Calculated properties

Formula; Symmetry; System; Method; Remark; Strain normal to the (001) plane [%]
tetragonal PdUSb2; P4/nmm, #129; under biaxial strain of +1% in the (001) plane; DFT (PBEsol); -; -1.073
tetragonal Ga4Pb4GeS12; P-42_1c, #114; under biaxial strain of +2.4% in the (001) plane; HSE06 hybrid DFT; -; -1.611
tetragonal CuFr2Cl5; P4/mmm, #123; under biaxial strain of +1.5% in the (001) plane; r2SCAN meta-GGA; -; -0.785
tetragonal Pd5Co3; P4/mmm, #123; under biaxial strain of +3% in the (001) plane; DFT (PBEsol); -; -3.740
tetragonal PdFr2F5; P4/mmm, #123; under biaxial strain of -0.5% in the (001) plane; r2SCAN meta-GGA; -; 0.165
tetragonal Au5Co; P4/mmm, #123; under biaxial strain of +1.5% in the (001) plane; DFT (PBEsol); -; -2.427
tetragonal Al5PtCo4; P4/mmm, #123; under biaxial strain of +0.8% in the (001) plane; r2SCAN meta-GGA; -; -0.823
Nb8Au; I4/mmm; -2% biaxial strain in the (001) plane; r2SCAN meta-GGA; -; 2.270
Fe6InSb; P4/mmm; +3.6% biaxial strain in the (001) plane; DFT (PBEsol); -; -5.566
tetragonal CoRuSi; P4/nmm, #129; under biaxial strain of -3% in the (001) plane; DFT (PBEsol); -; 2.770
tetragonal In4IrSc5; P4/mmm, #123; under biaxial strain of -0.5% in the (001) plane; r2SCAN meta-GGA; -; 0.860
Co2Pt2Ni3Al7; P4/mmm; +1% biaxial strain in the (001) plane; DFT (PBEsol); -; -1.592
tetragonal GaCu2AgTe4; I-42m, #121; under biaxial strain of +2% in the (001) plane; r2SCAN meta-GGA; -; -2.803
tetragonal SnIn2S; I-42d, #122; under biaxial strain of +3% in the (001) plane; r2SCAN meta-GGA; -; -3.477
CdSc2Zr; P4/mmm; +0.75% biaxial strain in the (001) plane; r2SCAN meta-GGA; -; -0.993
CrFe2Ni5; I4/mmm; -2% biaxial strain in the (001) plane; DFT (PBEsol); doubtful; 1.994
tetragonal Cr2YSi2; I4/mmm, #139; under biaxial strain of +1% in the (001) plane; DFT (PBEsol); -; -0.645
tetragonal Co4VHf3; P4/mmm, #123; under biaxial strain of +2% in the (001) plane; DFT (PBEsol); -; -2.261
tetragonal CrTi2; I4/mmm, #139; under biaxial strain of -1.5% in the (001) plane; r2SCAN meta-GGA; -; 1.652
tetragonal FeLaMg2Ba; P4/mmm, #123; under biaxial strain of +2% in the (001) plane; r2SCAN meta-GGA; -; -0.749
tetragonal PtBaK2O4; I-4m2, #119; under biaxial strain of +2% in the (001) plane; r2SCAN meta-GGA; -; -1.333
tetragonal Cu2BeGeS4; I-4, #82; under biaxial strain of -1.5% in the (001) plane; HSE06 hybrid DFT; -; 1.589
tetragonal BiOBr; P4/nmm, #129; under biaxial strain of -3% in the (001) plane; HSE06+D3; -; 3.932
tetragonal BiUTe; P4/nmm, #129; under biaxial strain of +2% in the (001) plane; DFT (PBEsol); -; -0.939